First-principles data

With hybrid DFT (HSE06), we obtain for Cu1 Nb1 S2 (P63/mmc, #194) a calculated band gap E_g of 0.50 eV.
With hybrid DFT (HSE06), we obtain for BiCu4Rh3(SO4)8 (C2/m) a calculated band gap E_g of 1.73 eV.